Simulation summary

At the DFT (PBE) level, Al4TeSe2S [P3m1] shows a calculated lowest direct bandgap of 1.237 eV.